Simulation summary

At the HSE06 level, the (0 0 1) surface plane of In4 Ir1 La1 (Pmma) (t$_{film}$ = 7.4 Å) shows a work function φ of 3.55 eV. At the HSE06 level, Br substituting for Te (next to 3 Hg and 1 Zn) in Hg2Zn2S3Te (Pm) (1 in 4) shows a substitutional energy of -0.09 eV.